Compound  Symmetry  Method  V/N [Å^3/atom]
Y₂Al₃Ge  Pmm2  DFT-r2SCAN  21.4
K₂VH₂F₈  P2₁/c  r²SCAN+U  13.7